I4/mmm Pt2Si(101) on P21/m V2O5(001) by r2SCAN+rVV10 (remark: this method failed a lab check: work of separation) → work of separation 0.77 J m⁻²
film of MgSiAs2 (110) on AgGaSe2 (110) by HSE06 hybrid DFT (remark: not checked against measurements) → VBO (MgSiAs2 relative to AgGaSe2) 0.24 eV, CBO (MgSiAs2 relative to AgGaSe2) 0.59 eV
C2/m MgV2O6(001) on Fd-3m Si(110) by r2SCAN+rVV10 with HSE06 band edges → VBO (MgV2O6 relative to Si) -2.86 eV, CBO (MgV2O6 relative to Si) 0.01 eV
As in place of Si at the interface of C49-TiSi2(021) on Si(110), 1.19×10¹⁴ per cm² by r2SCAN meta-GGA (remark: an idealized interface; this method failed its lab check) → Schottky barrier height for electrons, φ_Bn 0.28 eV, Schottky barrier height to p-type material, φ_Bp 0.50 eV
film of TiS2 (0001) on TiPtSn (110) by r2SCAN+rVV10 with HSE06 band edges → VBO (TiS2 relative to TiPtSn) 0.21 eV, CBO (TiS2 relative to TiPtSn) -0.38 eV
Co(0001) on Pd-ended PdCoO2(0001) (delafossite structure) by r2SCAN+rVV10 → work of separation 4.56 J m⁻², work of adhesion W_ad (at most 2γ_metal) 4.56 J m⁻², equilibrium wetting angle θ_eq 38 degrees, interfacial separation 2.16 Å
film of InGaN2 (100) [wurtzite (11-20)] on CdGeAs2 (100) by r2SCAN+rVV10 with HSE06 band edges → VBO (InGaN2 relative to CdGeAs2) -0.81 eV, CBO (InGaN2 relative to CdGeAs2) 0.33 eV
TiN (100) on a CaF2 (110) substrate by r2SCAN+rVV10 with HSE06 band edges (remark: this method failed a lab check: a barrier's change between two metals on one substrate) → φ_Bn 2.26 eV, φ_Bp 7.23 eV